DFT results

With r²SCAN, we obtain for olivine-type GeHoNaO4 an RMS atomic displacement (Ge, a axis, 298 K) of 0.067 Å, a b-axis RMS displacement of Ge at 298 K of 0.074 Å, a u_rms,∥c(Ge, 298 K) of 0.067 Å, an RMS atomic displacement (O, a axis, 298 K) of 0.087 Å, a b-axis RMS displacement of O at 298 K of 0.092 Å and a u_rms,∥c(O, 298 K) of 0.085 Å.